Simulation summary

At the HSE06 hybrid DFT level, cubic dicesium selenide (Cs2Se) (Fm-3m, no. 225) shows a calculated electronic band gap of 2.62 eV.

According to r2SCAN+rVV10, tetragonal PtLa2P2O2 (P-42_1m, no. 113) (without spin polarization) has a calculated electronic band gap of 0.50 eV.

According to r2SCAN meta-GGA, rhombohedral Ru8MnTi3Zr12O4 (R-3m, no. 166) has an enthalpy of formation of -1.24 eV atom⁻¹.

According to PBEsol+DMFT at 600 K with a fixed double counting, paramagnetic, tetragonal Cr2YSi2C (P4/mmm, no. 123) (double counting: fixed, bands: pbesol, kelvin: 600) has a paramagnetic DMFT band gap of 0.0 eV, an effective mass enhancement from dynamical mean-field theory of 1.59, a DMFT electronic specific heat coefficient per formula unit of 18.4 mJ/(mol K²), a largest long-lived local moment along one axis in paramagnetic DMFT of 0.56 μB and a largest unscreened (instantaneous) local moment along one axis within DMFT of 1.96 μB.

At the r2SCAN meta-GGA level, cubic ordered Hf0.5Zr0.5Fe2 (F-43m, no. 216) shows a magnetic moment per atom of 1.21 μB/atom.

At the r2SCAN+rVV10 level, GeV2Se5 (P-1) shows an enthalpy of formation of -0.70 eV atom⁻¹.

At the r2SCAN meta-GGA level, orthorhombic lead pyrotantalate (Pb2Ta2O7) (Cmc2_1, no. 36) shows a magnetic moment per atom of 0.00 μB/atom.

At the r2SCAN+rVV10 level, CuInSn2SiN4 (P1) shows a volume of 19.3 Å³ per atom.

When LiF (Fm-3m) is measured, the formation enthalpy is -147.1 kcal/mol (NaCl type, 298 K). According to r2SCAN+rVV10, LiF (Fm-3m) has an enthalpy of formation of -3.20 eV atom⁻¹.

At the r2SCAN+U level, Cu3NiO4 (P4/mmm) shows an enthalpy of formation of -0.81 eV atom⁻¹.

According to r2SCAN+rVV10, monoclinic MoV2Se6 (C2/m, no. 12) has a volume of 20.1 Å³ per atom.

At the r2SCAN+U level, NiTa2O6 (P42/mnm) shows a bulk elastic modulus of 210 GPa.

According to r2SCAN meta-GGA, tetragonal InMn2 (I4/mmm, no. 139) has a density of 7.15 g/cc, a cohesive energy (E_coh) of 2.97 eV atom⁻¹ and a total DOS at the Fermi energy of 0.512 per eV per atom.

According to HSE06+D3, CmPS3 (P21/m) has a calculated direct band gap of 2.06 eV and a density of 6.50 g/cc.

At the r2SCAN meta-GGA level, an orthorhombic NiTiGe(101) slab (Pnma, no. 62) (without spin polarization) shows a γ_surf of 2.06 J m-2.

According to r2SCAN+rVV10, monoclinic Sn3TiO5 (P2_1/c, no. 14) has a density of 5.68 g/cc, an energy relative to the most stable decomposition products of 54 meV/atom and a cohesive energy (E_coh) of 5.33 eV atom⁻¹.

According to r2SCAN meta-GGA, tetragonal Pb3Mg4Na4 (I-4m2, no. 119) has a magnetic moment per atom of 0.00 μB/atom.

According to r2SCAN meta-GGA, trigonal SnInZnSb3 (P3m1, no. 156) has a density of 5.58 g/cc, an energy relative to the most stable decomposition products of 60 meV/atom, a cohesive energy (E_coh) of 2.56 eV atom⁻¹ and a total DOS at the Fermi energy of 0.11 per eV per atom.

At the r2SCAN meta-GGA level, La2FeNi9 (Immm) shows an elastic shear modulus of 58 GPa and a Young's modulus of elasticity of 154 GPa.

According to r2SCAN meta-GGA, Zn3ScN3 (P63/mmc) has a density of 5.90 g/cc and a cohesive energy (E_coh) of 3.91 eV atom⁻¹.

According to HSE06 hybrid DFT, triclinic Mg2P2O6·10H2O (P-1, no. 2) has a calculated electronic band gap of 5.89 eV.

At the r2SCAN meta-GGA level, tetragonal GaRh4Fe3 (P4_2/mmc, no. 131) shows a largest atom-resolved magnetic moment of 3.44 μB, a net magnetization of 1.44 T, a modulus of the electron spin polarization P(E_F) of 66 % and a ferromagnetic stabilization energy relative to the lowest competing magnetic order of 22 meV per magnetic atom.

According to r2SCAN+rVV10, a tetragonal BaSeS2(101) slab (P-42_1m, no. 113) has a γ_surf of 0.53 J m-2.

According to r2SCAN+rVV10, the (001) surface of Mo2OBr2Cl4 (P-1) has a valence band maximum below the vacuum level of 6.81 eV.

According to r2SCAN meta-GGA, the (131) surface of Hg2XeF6 (Cmce) has a γ_surf of 0.18 J m-2.

According to r2SCAN meta-GGA, In2SbSe5 (C2/m) has an enthalpy of formation of -0.50 eV atom⁻¹.

According to r2SCAN meta-GGA, tetragonal Ir5Ni2Fe9 (P4/mmm, no. 123) has a bulk elastic modulus of 225 GPa.

According to r2SCAN meta-GGA, tetragonal SnCuV2 (I4/mcm, no. 140) has a density of 7.42 g/cc, an energy relative to the most stable decomposition products of 131 meV/atom, a cohesive energy (E_coh) of 4.12 eV atom⁻¹ and a total DOS at the Fermi energy of 0.78 per eV per atom.

At the r2SCAN meta-GGA level, orthorhombic Cr2GeN (Cmcm, no. 63) shows an elastic shear modulus of 83 GPa and a Young's modulus of elasticity of 211 GPa.

According to r2SCAN meta-GGA, cubic Sr4S3 (I-43d, no. 220) has a largest atom-resolved magnetic moment of 0.14 μB, a net magnetization of 0.13 T and a modulus of the electron spin polarization P(E_F) of 100 %.

According to r2SCAN meta-GGA, W3Ni (Pbcm) has a density of 17.43 g/cc, an energy relative to the most stable decomposition products of 36 meV/atom, a cohesive energy (E_coh) of 7.13 eV atom⁻¹ and a total DOS at the Fermi energy of 0.41 per eV per atom.

At the r2SCAN meta-GGA level, monoclinic MnCa2GeO6 (P2_1/c, no. 14) shows a density of 4.88 g/cc and a cohesive energy (E_coh) of 5.38 eV atom⁻¹.